DFT-PBEsol gives the band of the antisymmetric Ga-C stretch of CH3 bonded to Ga (one mode per cell) at the reacting site after the step Ga(CH3)3(g) → Ga(CH3)2* + CH3* (at two bonded surface atoms (bare Si and bare Si)) on otherwise H-covered Si(110) (1.3 nm² cell) (remark: not checked against measurements; the product may have lower forms; rough, from few k-points) an I_IR per cell (in-plane, x + y) of 53 km/mol.

rev-vdW-DF2 predicts that the band of the bend of OH bonded to Si (mixed with the Si-O stretch of OH bonded to Si; motion of the slab's own bonds; the higher in wavenumber of 2 such; one mode per cell) at the reacting site before the step O-SiMe3* + AlMe2(OiPr) → O-AlMe(OiPr)* + SiMe4 (earlier: SiMe3(NMe2) binds at O-H and loses NMe2 as HNMe2) on SiO2(101) (α-cristobalite, 4.9 single silanols/nm²) (cell area 1.6 nm²) (remark: not checked against measurements) has an infrared intensity I_⊥ (per cell, field perpendicular to the surface plane) of 4.6 km/mol.

DFT-PBEsol gives the band of the bend of CH bonded to two C and Rh (mixed with the C-C stretch of CH bonded to two C and Rh; the 3rd highest in wavenumber of 6 such; 2 modes per cell) at the reacting site before the step C5H5* + H* → CpH (earlier: CpH dissociates at a bond to H) on bare rhodium (111) substrate (cell area 1.0 nm²) (remark: not checked against measurements) an infrared intensity I_⊥ (per cell, field perpendicular to the surface plane) of 0.3 km/mol.

r2SCAN+rVV10 gives the band of the C-H stretch of CH bonded to two C and O (one mode per cell) at the reacting site after the step AlMe2(OiPr) → AlMe(OiPr)* + Me* on bare ruthenium (0001) substrate (cell area 1.0 nm²) (remark: not checked against measurements; the product may have lower forms) an infrared intensity I_⊥ (per cell, field perpendicular to the surface plane) of 3.7 km/mol.